Calculations on MnRh2Cd4 in P4/mmm, No. 123 (on the lattice of MnRh2Ga4) with SevenNet-l3i5 (machine-learned potential) yield an incompressibility of 185 GPa.
Calculations on Zn4S3Se in P-4m2, No. 115 with MACE-MPA-0 (machine-learned potential) yield an incompressibility of 66 GPa.
Calculations on ScTa2In3 in Cmmm with PET-MAD-S 1.6 (machine-learned potential) yield an incompressibility of 96 GPa.
With PET-OMat-S (machine-learned potential), we obtain for PdIr3GeSi3 in R3, No. 146 an incompressibility of 202 GPa.
Calculations on AgZn5 in P-62m, No. 189 with PBEsol yield an incompressibility of 103 GPa.
Calculations on Ta5WCo4 in P4/mmm with HSE06 (remark: doubtful: a missing or small moment may come from starting with too little spin, or none) yield an incompressibility of 243 GPa.
With MACE-MPA-0 (machine-learned potential), we obtain for La2P in I4/mmm an incompressibility of 64 GPa.
Calculations on NdSb2O4Cl in P4/mmm, No. 123 with MACE-MPA-0 (machine-learned potential) yield an incompressibility of 77 GPa.
When TiO2 (tetragonal) is measured, the bulk modulus is 210 GPa (single crystal, adiabatic, ultrasonic). With MACE-MPA-0 (machine-learned potential), we obtain for fluorite TiO2 in Fm-3m an incompressibility of 234 GPa.
With PBEsol, we obtain for ZnSnGePAs in P1, No. 1 an incompressibility of 65 GPa.
Calculations on Mg4SnSe5 in R-3m, No. 166 with MACE-MPA-0 (machine-learned potential) yield an incompressibility of 58 GPa.
With PET-OMAD-S (machine-learned potential), we obtain for GaSnBi in I4mm, No. 107 an incompressibility of 54 GPa.
Calculations on MnAl2B2 in P4/mbm with SevenNet-0 (machine-learned potential) yield an incompressibility of 202 GPa.
With PBEsol, we obtain for Mg2Pt9Ru in P4/mmm, No. 123 an incompressibility of 237 GPa.
Calculations on TaNb2WC4 in R3m, No. 160 with PET-OMAD-S (machine-learned potential) yield an incompressibility of 300 GPa.
With PBEsol, we obtain for CsTmO2 in R-3m an incompressibility of 84 GPa.